First-principles data

r2SCAN gives ferroelectric lithium metaniobate (-0.5% biaxial strain parallel to (0001)) a lowest optical phonon at the zone centre (negative if imaginary) of 158.4 cm⁻¹, a mean lattice thermal conductivity at 300 K of 4.870 W/(m K), a lattice thermal conductivity across the c axis at 300 K of 4.434 W/(m K), a lattice thermal conductivity along the c axis at 300 K of 5.741 W/(m K) and a mean lattice thermal conductivity at 300 K with a single isotope of each element of 4.879 W/(m K). When unstrained LiNbO3 (R3c) is measured, the thermal conductivity is 4.18 W/(m K), the thermal conductivity is 4.5 W/(m K) (single crystal, in the basal plane, 300 K) and the thermal conductivity is 4.4 W/(m K) (single crystal, along c, 300 K).